Calculated properties

Crystal  Space group  Method  Result
AlAu3La4  Pmm2, orthorhombic  r²SCAN  nearest neighbours (Au–Al) 2.94 Å; nearest neighbours (Au–Au) 3.08 Å; nearest neighbours (La–Au) 3.17 Å; nearest neighbours (La–Al) 3.22 Å
Ga3Pt2Ti3  P-62m, hexagonal  r²SCAN  nearest neighbours (Ti–Pt) 2.66 Å; nearest neighbours (Ti–Ga) 2.79 Å